{"formula": "LiFeW2O8", "sg": "C2/c", "xc": "r2SCAN+rVV10", "remark": "not the ground state", "calculated widest gap in the density of states around E_F [eV]": 1.637, "calculated HOMO-LUMO gap [eV]": 1.637}
{"formula": "MgInAlTe4", "sg": "I-4", "case": "Ga substituting for In, 1 in 5", "xc": "TASK", "calculated widest gap in the density of states around E_F [eV]": 2.248, "calculated HOMO-LUMO gap [eV]": 2.248}
{"formula": "orthorhombic Cu₂MnSiS₄", "sg": "Pmn2₁", "case": "Te substitutional on S (Te_{S}) (site 2 of 3), 1 in 16", "xc": "PBE0-1/3", "calculated widest gap in the density of states around E_F [eV]": 3.764, "calculated HOMO-LUMO gap [eV]": 3.764, "total magnetic moment per cell [μB]": 20, "maximum local spin moment [μB]": 4.538}
{"formula": "tetragonal GeS₂", "sg": "P4₂/nmc", "xc": "B3LYP", "calculated widest gap in the density of states around E_F [eV]": 2.686, "calculated HOMO-LUMO gap [eV]": 2.686, "measured": "GeS2 (phase not stated): band gap = 3.4 eV"}
{"formula": "hexagonal BaTiO3", "sg": "P63/mmc", "case": "S substituting for O (site 1 of 2), 1 in 18", "xc": "PBEsol", "calculated widest gap in the density of states around E_F [eV]": 0.865, "calculated HOMO-LUMO gap [eV]": 0.865, "measured": "undoped BaTiO3 (P4mm): band gap = 3.4 eV"}
{"formula": "hexagonal ZnTe (zinc telluride)", "sg": "P6₄22", "case": "Mo substitutional on Zn (Mo_{Zn}), 1 in 12", "xc": "HSE06", "calculated widest gap in the density of states around E_F [eV]": 1.112, "calculated HOMO-LUMO gap [eV]": 1.112, "total magnetic moment per cell [μB]": 2, "maximum local spin moment [μB]": 1.770, "measured": "undoped ZnTe (cubic, F-43m): band gap = 2.25 eV (300 K)"}
{"formula": "Ge5SSe3Te", "sg": "R3m", "xc": "r2SCAN+rVV10", "calculated widest gap in the density of states around E_F [eV]": 0.368, "calculated HOMO-LUMO gap [eV]": 0.368}
{"formula": "Cd3Hg4Te7", "sg": "Cm", "case": "In substituting for Hg (site 1 of 4), 1 in 8", "xc": "HSE06", "calculated widest gap in the density of states around E_F [eV]": 0.398, "calculated HOMO-LUMO gap [eV]": 0.000}
{"formula": "CaIrO3-type MgSiO₃", "case": "Pt substitutional on Si (Pt_{Si}), 25% Pt", "xc": "sX-LDA", "calculated widest gap in the density of states around E_F [eV]": 3.838, "calculated HOMO-LUMO gap [eV]": 3.838, "measured": "undoped MgSiO3 (enstatite, Pbca): band gap = 8.8 eV (300 K, normal-incidence specular reflectance)"}
{"formula": "tetragonal CdZn₂O₃ (cadmium zinc oxide)", "sg": "I-4m2", "case": "Al substitutional on Zn (Al_{Zn}), 1 in 10", "xc": "HSE06", "calculated widest gap in the density of states around E_F [eV]": 1.579, "calculated HOMO-LUMO gap [eV]": 0.000}
{"formula": "RbGaP", "sg": "C2/m", "case": "neutral P interstitial, 36-atom cell", "xc": "HSE06", "calculated widest gap in the density of states around E_F [eV]": 0.997, "calculated HOMO-LUMO gap [eV]": 0.000}
{"formula": "trigonal InGa₃Te₃S", "sg": "P3m1", "xc": "HSE06+D3(BJ)", "calculated widest gap in the density of states around E_F [eV]": 1.255, "calculated HOMO-LUMO gap [eV]": 1.255}
{"formula": "cubic Rb₂PtH₆ (rubidium platinum hydride)", "sg": "Fm-3m", "case": "neutral Rb vacancy (V_{Rb}), 36-atom cell", "xc": "r²SCAN", "calculated widest gap in the density of states around E_F [eV]": 4.137, "calculated HOMO-LUMO gap [eV]": 0.000}
{"formula": "trigonal ScInW₂O₈ (scandium indium tungsten oxide)", "sg": "P-3m1", "case": "neutral O vacancy (V_{O}) (1-fold site), 36-atom cell", "xc": "PBEsol", "remark": "doubtful", "calculated widest gap in the density of states around E_F [eV]": 1.684}
{"formula": "Cd6Zn2SSe7", "sg": "P3m1", "case": "neutral Zn-on-Cd antisite (site 3 of 6), 48-atom cell", "xc": "SCAN+rVV10", "calculated widest gap in the density of states around E_F [eV]": 0.982, "calculated HOMO-LUMO gap [eV]": 0.982}
{"formula": "SrV3O7", "sg": "Pmmn", "case": "Au substituting for V (10-fold site), 8.33% Au", "xc": "DSH", "remark": "doubtful", "calculated widest gap in the density of states around E_F [eV]": 2.684}